Simulation summary

InGaO3 in R32 by DFT-LDA (remark: doubtful: it includes the strain energy of another functional's geometry) → E_form -1.91 eV/atom
CuS in F-43m by MACE-MPA-0 (machine-learned potential) (remark: doubtful: it includes the strain energy of another functional's geometry) → E_form -0.18 eV/atom [lab value: CuS (covellite, P63/mmc): formation enthalpy -53.1 kJ/mol, or -0.275 eV/atom (298.15 K)]
KScBiTaO6 in P4mm, no. 99 by GGA-PBE → E_form -2.19 eV/atom
Mn7CoO12 in R-3, no. 148 by PBE+U → E_form -1.80 eV/atom
Ti2Fe4PbC in R-3m, no. 166 by PET-OMat-S (machine-learned potential) → E_form 0.31 eV/atom
In2SbAsSe3Te3, free-standing 2D crystal by PET-MAD-S 1.6 (machine-learned potential) → E_form -0.27 eV/atom
ScNbO4 in P-4m2, no. 115 by SevenNet-l3i5 (machine-learned potential) → E_form -2.84 eV/atom
Mn20Ni3C6 in R3m, no. 160 by GGA-PBE → E_form -0.03 eV/atom